Calculated properties

Li2GeSSe2 [Imm2]
functional: r2SCAN
lowest zone-centre optic mode frequency (negative when imaginary): 46.93 1/cm

FeCe2KO6 [R-3, #148]
functional: r2SCAN
remark: without LO-TO splitting
highest Γ-point phonon frequency: 591 1/cm

Mg3HgO4 [P-6m2]
functional: AM05
lowest zone-centre optic mode frequency (negative when imaginary): 38.31 1/cm

RbKZn2F6 [Fm-3m]
functional: LDA (VWN)
theoretical band gap: 3.64 eV

Co3Fe2Mn [P4/mmm, #123], -2.4% isotropic strain within the (110) plane
functional: MEAM (force field)
remark: without LO-TO splitting
highest Γ-point phonon frequency: 319 1/cm

Al2PtNi [Fm-3m, #225], using the NiCuAl2 cell parameters
functional: LDA
DOS near E_F (about ±0.2 eV): 0.350 states/eV per atom
Fermi velocity averaged over the Fermi surface: 8.483 10⁵ m/s
largest atomic spin magnetic moment: 0.000 Bohr magnetons

CuPt2Ir [Pmmm, #47]
functional: optB88-vdW
formation enthalpy: 0.01 eV per atom

CaZn5Te6 [P-31m]
functional: r2SCAN
volume per atom: 25.2 Å^3/atom